Calculated properties

We ran r2SCAN+U on orthorhombic Bi<sub>3</sub>MnO<sub>6</sub> (No. 36) and found that its P<sub>s</sub> is 22.8 μC/cm2 and its barrier height for polarisation switching, upper bound is 36.0 meV per atom.